Calculated properties

When lithium lead indium selenide (LiPb2InSe4) [C2/m] is calculated with r2SCAN+rVV10, the density is 6.99 g/cm³, the energy above competing phases is 50 meV/atom and the cohesive energy is 3.46 eV/atom.
We ran r2SCAN+rVV10 with independent particles and HSE06's gap, where absorption reaches 1 per μm on barium zinc arsenide (Ba2ZnAs2) [Ibam] (remark: by direct transitions alone, 0.23 eV above the indirect gap) and found that its photon energy at which absorption reaches 1 per μm is 1.40 eV.
We ran r2SCAN+D4 on bismuth gallium bromide (BiGaBr4) [C2/m] and found that its volume is 33.4 Å³/atom.
When the Ba-Au-Cd compound BaAu4Cd2 [I4/mmm] (temperature: 800) is calculated with PET-MAD, by classical dynamics at 300 K, the linear thermal expansion at 300 K in dynamics under a universal potential is 26.5 10⁻⁶/K.
We ran r²SCAN on sodium silver telluride (NaAgTe) [Pnma] and found that its volume is 25.2 Å³/atom.
When hafnium molybdenum silicide (HfMoSi) [Pnma] is calculated with r²SCAN, the formation energy is -0.74 eV/atom.
When hexagonal Ag2O [P-3m1] is calculated with r2SCAN+rVV10, the width of the hyperbolic range of photon energy is 0.00 eV, the chroma C* is 12, the lightness L* is 63, the redness a* is 10, the yellowness b* is 5 and the least plasma energy over polarisations is 4.56 eV.
When the Hf-Ti-Zn compound HfTiZn [I4mm] is calculated with anisotropic Eliashberg theory in PBEsol, the superconducting temperature by anisotropic Eliashberg theory is 2.2 K.
We ran r2SCAN+rVV10 on Ba2(OH)3I [P-62m] and found that its formation energy is -2.02 eV/atom.
When thallium barium indium iodide (Tl3BaInI6) [I4mm] is calculated with G0W0 from r2SCAN (with r2SCAN's spin-orbit coupling added), the theoretical least direct gap by G0W0 with spin-orbit coupling is 3.04 eV and the theoretical excess of the least direct gap over the band gap by G0W0 with spin-orbit coupling is 0.30 eV.
When Na2Ag2Sn [R-3m] is calculated with r²SCAN, the density is 5.97 g/cm³, the energy above competing phases is 64 meV/atom, the cohesive energy is 2.33 eV/atom and the states at Fermi level is 0.25 per eV per atom.
When CaLaON [F-43m] is calculated with a learned potential, quasi-harmonic to first order, on a structure that the potential relaxed and DFT didn't, the thermal expansion along c at 300 K by a learned potential is 10.9 10⁻⁶/K.